Crystal & Symmetry & Method & Result \\
\hline
Ca2Pd2Zn15 & R-3m & r2SCAN & color coordinate L* 86; a* coordinate in CIELAB color space 2; CIELAB b* 3; CIELAB chroma 4 \\
MgNi$_2$In$_2$ intermetallic & P$\bar{3}$m1, #164 & r2SCAN & Ni quadrupolar coupling magnitude 0.720 MHz; highest NQR transition frequency for Ni 0.360 MHz; main component V$_{zz}$ of the EFG tensor at In -12.9 ×10²¹ V/m²; indium electric field gradient (EFG) asymmetry parameter 0.00; In quadrupolar coupling magnitude 241 MHz; highest NQR transition frequency for In 40.2 MHz \\